First-principles data

CsTi₂W₅Si₁₄N₂₈ (Pm) by r2SCAN => E_f -1.16 eV per atom
GeSeS (I212121) by r2SCAN+rVV10 => E_f -0.35 eV per atom
Ta₂W₂O₁₁ (R3̄m) by r2SCAN+rVV10 => E_f -2.65 eV per atom
La₃Mg₂Be₄P₃N₁₂ (C2) by HSE06 => E_f -1.12 eV per atom
Mg₄InGa₇Te₁₆ (P4̄) by r2SCAN => E_f -0.58 eV per atom
KBaBiHfO6 (F-43m) by r2SCAN => E_f -2.47 eV per atom
BaHfW₂O₆ (Amm2) by r2SCAN => E_f -2.65 eV per atom
CsZr₁₀O₄N₈ (P2₁/m) by r2SCAN => E_f -2.31 eV per atom
Be19Sn3Ge20P38 (P2) by r2SCANh => E_f -0.27 eV per atom
Ba₃Pt₇Ag₈ (P6̄2m) by r2SCAN => E_f -0.42 eV per atom
AgMg₂₃W₇TcO₄₈ (P1) by r2SCANh => E_f -2.59 eV per atom
Cu4Mg8Al3SiSe16 (P1) by r2SCANh => E_f -1.06 eV per atom
Ga₇GeTcSi₇O₂₈ (P1) by r2SCAN => E_f -2.41 eV per atom
Hf₂ZrCN₂ (P4/nmm) by r2SCAN => E_f -1.68 eV per atom
Zn₅Ga₁₀Se₁₂S₈ (I4̄2m) by r2SCAN+rVV10 => E_f -0.80 eV per atom
Li2AuAl (F-43m) by r2SCAN => E_f -0.52 eV per atom
LiCu₅Mg₃Zn₄Al₄Se₁₆ (P1) by r2SCAN => E_f -0.88 eV per atom
Li₃CuGa₄S₈ (P4̄) by r2SCAN => E_f -1.07 eV per atom
MgTa₂F₁₂ (R3̄) by r2SCAN => E_f -3.58 eV per atom
Si3O3N2 (Ima2) by r2SCAN => E_f -2.26 eV per atom
RbKW₂O₆ (Fm3̄m) by r2SCAN => E_f -2.27 eV per atom
BaYAgS3 (Cmcm) by r2SCAN+rVV10 => E_f -1.93 eV per atom
Ca₂Ni₅O₁₂ (P1̄) by r2SCAN+U => E_f -1.30 eV per atom
NaReO3 (P21/m) by HSE06 => E_f -1.62 eV per atom